Simulation summary

compound & symmetry & theory & B0 [GPa] \\
\hline
BeHg3S4 & I-42m & r2SCAN meta-GGA & 67 \\